Simulation summary

r2SCAN gives substitutional oxygen on the sulfur site in NbS (space group P-3m1, #164) (1 in 18) a density of states within about 0.4 eV of the Fermi level of 0.592 states/eV per atom.

HSE06 predicts that In substituting for Al in Rh5Al (space group Cmmm) (1 in 6) has a density of states within about 0.4 eV of the Fermi level of 0.746 states/eV per atom.

r2SCAN+rVV10 gives neutral hydrogen in an interstitial position in Fr2CuF6 (space group Fm-3m, #225) (36-atom cell) (remark: doubtful: the cells may differ in a second way, such as a distortion that only some of them made, so their differences needn't come from the stated change) a density of states within about 0.4 eV of the Fermi level of 0.230 states/eV per atom.

v2-sregTM gives substitutional titanium on the hafnium site in ScHfZr6 (space group Amm2, #38) (1 in 4) a density of states within about 0.4 eV of the Fermi level of 0.996 states/eV per atom.

r2SCAN predicts that substitutional selenium on the tellurium site (12-fold site) in keithconnite (Pd20Te7) (1 in 14) has a density of states within about 0.4 eV of the Fermi level of 0.428 states/eV per atom.

vdW-DF-cx gives Sr substituting for Ca (14-fold site) in Ca5As3 (space group P63/mcm) (1 in 20) a density of states within about 0.4 eV of the Fermi level of 0.233 states/eV per atom.

r2SCAN+D3(BJ) predicts that substitutional tungsten on the tantalum site (14-fold site) in Ta2Se (space group P4/nmm, #129) (1 in 16) has a density of states within about 0.4 eV of the Fermi level of 0.565 states/eV per atom.

LDA predicts that substitutional carbon on the boron site in W2FeB2 (space group P4/mbm, #127) (1 in 12) has a density of states within about 0.4 eV of the Fermi level of 0.598 states/eV per atom, a spin polarisation near the Fermi level of -34.51 %, a net spin moment of the cell of 8.559 μB and a largest spin moment on one atom of 1.350 μB.

LDA predicts that a neutral Nb vacancy in NbPtGe (space group P-6m2) (36-atom cell) has a density of states within about 0.4 eV of the Fermi level of 0.586 states/eV per atom.

HSE06 predicts that Sc6MnAs2 (space group P-62m, #189) has a density of states within about 0.4 eV of the Fermi level of 0.535 states/eV per atom.

r2SCAN+SOC predicts that Cu4In3Sn (space group Pmm2, #25) has a density of states within about 0.4 eV of the Fermi level of 0.303 states/eV per atom.

r2SCAN predicts that substitutional platinum on the nickel site in NbIrNiZn (space group I-4m2, #119) (1 in 8) (remark: doubtful: the average over energy may be far from the value at the Fermi level itself, and can even change the other way) has a density of states within about 0.4 eV of the Fermi level of 0.532 states/eV per atom.

GAM predicts that Cu2HgSnSe3Te (space group Cm, #8) has a density of states within about 0.4 eV of the Fermi level of 0.145 states/eV per atom.

PBEsol predicts that the neutral tungsten vacancy (site 2 of 2) in WTi2SiC4 (space group Pm, #6) (32-atom cell) has a density of states within about 0.4 eV of the Fermi level of 0.279 states/eV per atom.

r2SCAN gives Pt4Cu3 (space group I4/mmm, #139) a density of states within about 0.4 eV of the Fermi level of 0.894 states/eV per atom.

HSE06 predicts that MgMnSi (space group P4/nmm, #129) has a density of states within about 0.4 eV of the Fermi level of 0.322 states/eV per atom, a spin polarisation near the Fermi level of 10.42 % and a largest spin moment on one atom of 3.344 μB.

optB86b-vdW gives Sc4ZrPd5 (space group P4/mmm, #123) a density of states within about 0.4 eV of the Fermi level of 0.799 states/eV per atom.

r2SCAN gives substitutional tin on the indium site (site 1 of 4) in ordered MgIn4.5Ga0.5 (space group P4/mmm, #123) (11.1% Sn) a density of states within about 0.4 eV of the Fermi level of 0.468 states/eV per atom.

HSE12s gives MgZnGaAl2 (space group I4mm, #107) a density of states within about 0.4 eV of the Fermi level of 0.206 states/eV per atom.

r2SCAN predicts that δ′-Ti2N has a density of states within about 0.4 eV of the Fermi level of 0.454 states/eV per atom.

PBEsol predicts that WNbCr2C3 (space group Cm, #8) has a density of states within about 0.4 eV of the Fermi level of 0.738 states/eV per atom, a spin polarisation near the Fermi level of 19.26 % and a largest spin moment on one atom of 0.710 μB.

HSE06 gives a neutral Pd-on-Al antisite in YPd2Al3 (space group P6/mmm) (54-atom cell) a density of states within about 0.4 eV of the Fermi level of 0.371 states/eV per atom.

SOGGA11 predicts that a neutral Ti vacancy (next to 2 C and 4 O) in Ti4CO5 (space group P-1) (30-atom cell) has a density of states within about 0.4 eV of the Fermi level of 0.269 states/eV per atom.

HSE06 predicts that substitutional antimony on the palladium site in B2 PdAl (1 in 16) has a density of states within about 0.4 eV of the Fermi level of 0.229 states/eV per atom.